Simulation summary

Experiment gives undoped O4SiZn2 (willemite, R-3) a band gap of 5.4 eV. r2SCANh predicts that substitutional ruthenium on the zinc site in O<sub>4</sub>SiZn<sub>2</sub>-II (substitution level 1/16) has a calculated maximum gap around the Fermi energy of 1.748 eV and a calculated HOMO-LUMO gap of 1.748 eV.

HSE06 predicts that substitutional fluorine on the oxygen site (site 3 of 4) in BaGa<sub>4</sub>O<sub>7</sub> (barium gallium oxide) (C2/c) (substitution level 1/14) has a calculated maximum gap around the Fermi energy of 3.633 eV and a calculated HOMO-LUMO gap of 0.000 eV.

HISS gives a sheet of TeSe2 a calculated maximum gap around the Fermi energy of 1.053 eV and a calculated HOMO-LUMO gap of 1.053 eV.

LDA gives a neutral selenium-on-sulfur antisite defect in Al<sub>2</sub>S<sub>2</sub>Se (I4<sub>1</sub>md) (40 atoms per supercell) a calculated maximum gap around the Fermi energy of 2.687 eV and a calculated HOMO-LUMO gap of 2.687 eV.